Computed values

crystal  system  theory  remark  result
Si(111) surface with each topmost Si atom bonded to one H atom  etch step (*Si)GeH2F + H2O(g) → *SiH + GeH2F(OH)(g) (H2O breaking the last Ge-Si back bond), in-plane cell area of 1.15 nm²  r2SCAN+rVV10  -  length of the newly formed Si–H bond in the product 1.50 Å
Si₀.₅Ge₀.₅(100)-(2×1), with one F on each dimer atom  etch step (*Ge)2(*GeF)SiF + H(g) → (*Ge)2SiHF + *GeF• (H• breaking the Si-Ge dimer bond, from the Si side), bonded neighbors of one Si in the initial state: F (1.59 Å), Ge (2.38 Å), Ge (2.39 Å), Ge (2.46 Å), lateral cell area 1.22 nm²  r2SCAN+rVV10  one random arrangement of the alloy  length of the newly formed Si-H bond in the product 1.48 Å